Formula	Space group	Case	Theory	Remark	Effective mass of electrons [m₀]
Na2InBiI6	R3, rhombohedral	+1% biaxial strain in the (0001) plane	PBEsol	doubtful	0.55
Rb2CdSiTe4	I-42m, tetragonal	-	r2SCAN	-	0.40
PbLaAlS4	P21/m, monoclinic	-	r2SCAN	doubtful: the k-points may have missed a band edge, or a crossing of bands	0.88
γ-lead tetragermanate	-	+3.6% uniaxial strain along [100], other dimensions held	r2SCAN	doubtful	1.53